Simulation summary

Compound & Symmetry & Method & Remark & Result \\
\hline
tetragonal BiOCl & No. 129 & r²SCAN & without LO-TO splitting & highest optical phonon frequency at Γ 487 cm-1 \\
corundum-type Ta2Mg4O9 & - & LDA & of the electrons alone, at long wavelengths & refractive index (RI) 1.97; birefringence Δn 0.0231 \\